r2SCAN, without spin-orbit coupling, at 300 K gives Bi3W2SbO12 (P1) a density-of-states mass of the electrons of 3.22 mₑ and a density-of-states mass of the holes of 5.24 mₑ.
r2SCAN meta-GGA gives NiMoTi₃ (R3m) an energy of formation of -0.15 eV/atom.
r2SCAN meta-GGA predicts that the (10-17) surface of Hf4TiN5 (R-3m) has a work function of 2.80 eV.
HSE06 hybrid DFT gives K3PaO4 (Cmmm) a net moment of 0.00 μB/atom.
r2SCAN meta-GGA predicts that the (201) surface of La4Te3 (Cmmm) has a work function of 2.91 eV.
HSE06 hybrid DFT gives Zn2Ge3O8 (C2/m) a calculated least direct gap of 4.43 eV.
r2SCAN meta-GGA predicts that the (101̄0) surface of Ga₃CuTa₂ (P6₃/mmc) has a work function of 4.53 eV.
r2SCAN meta-GGA gives Pt3Ag5 (R-3m) an energy of formation of -0.05 eV/atom.
HSE06 hybrid DFT predicts that SnSrGeO₅ (C2/c) (wavelength: 589) has a refractive index at 589 nm on HSE06's bands of 1.80 and a birefringence at 589 nm on HSE06's bands of 0.036.
strained cells' levels (r2SCAN, without spin-orbit coupling) predicts that α-ZnP2 (P43212) has an electrons' deformation potential of 0.7 eV.
Meep, on r2SCAN gives ZrScN₂ (R3̄m) a contrast of the mask's dense lines of 99.8 % and a mask's difference in best focus between two pitches of 11.4 nm.
HSE06 hybrid DFT gives Ta₂SrBaO₇ (Immm) a calculated least direct gap of 4.23 eV, a density of 7.32 g/cm³ and an energy above competing phases of -16 meV/atom.
r2SCAN+rVV10 gives calcite-type InBO₃ (R3̄c) a shear modulus of 78 GPa and a Young's modulus of 205 GPa.
Boltzmann equation in r2SCAN gives HfLi₂N₂ (P3̄m1) a share of the lattice thermal conductivity that is tunnelling between modes at 300 K by the Boltzmann equation in r2SCAN of 2.39 %, a ratio of the best direction's lattice thermal conductivity to the worst's at 300 K by the Boltzmann equation in r2SCAN of 2.39, a lattice thermal conductivity in its worst direction at 300 K by the Boltzmann equation in r2SCAN of 6.81 W/(m K), a mean width of the phonons, as a share of their frequency, in r2SCAN at 300 K of 1.9 % and a mean lattice thermal conductivity in r2SCAN at 300 K of 13.11 W/(m K).
perturbation theory (r2SCAN) predicts that PbZrO4 (I41/a) has an electronic permittivity, as AMSET was given it of 6.1.
r2SCAN meta-GGA gives ordered ZnSe₀.₈S₀.₂ (R3m) a lattice thermal conductivity in its best direction at 300 K by the Boltzmann equation in r2SCAN of 15.65 W/(m K).
HSE06 hybrid DFT gives Ta₂Bi₄O₁₁ (P1̄) (remark: without LO-TO splitting) a top optical phonon of 917 cm-1.
Boltzmann equation in the hybrid HSE06 predicts that YbCa₂O₃ (P3̄m1) (temperature: 300) has a mean lattice thermal conductivity at 300 K by the Boltzmann equation in HSE06 of 7.85 W/(m K), a lattice thermal conductivity in its worst direction at 300 K by the Boltzmann equation in HSE06 of 5.09 W/(m K), a ratio of the best direction's lattice thermal conductivity to the worst's at 300 K by the Boltzmann equation in HSE06 of 1.82, a mean width of the phonons, as a share of their frequency, at 300 K by the Boltzmann equation in HSE06 of 1.88 % and a share of the lattice thermal conductivity that is tunnelling between modes at 300 K by the Boltzmann equation in HSE06 of 3.61 %.
r2SCANh gives CuNa₄O₃ (Cc) a calculated band gap of 2.33 eV.
r2SCANh predicts that Bi2Pt2O7 (Fd-3m) has a net moment of 0.00 μB/atom.
r2SCAN meta-GGA gives Ni5InAl4 (P4/mmm) a net moment of 0.00 μB/atom.
r2SCAN meta-GGA predicts that CoRh2O4 (Fd-3m) has a bulk modulus of 203 GPa.
r2SCAN meta-GGA predicts that the (110) surface of V13Re2 (P-1) has a surface energy of 2.93 J/m2.
r2SCAN meta-GGA predicts that the (210) surface of ScAgAl2 (P4/mmm) has a work function of 3.85 eV.